Computed values

## cubic LaRhSi (space group P2_13), (001) surface plane, t_film = 12.7 Å
r²SCAN results
E_surf: 1.4 J/m²